Calculated properties

Y6ScAlN8 (C2/m), +1% biaxial strain in the (001) plane
functional: PBEsol
theoretical lowest direct band-gap energy E_dir: 0.544 eV

ZrO2 (Pbcn), in the unit cell of TiO2
functional: GLLB-SC
electron band mass: 1.63 mₑ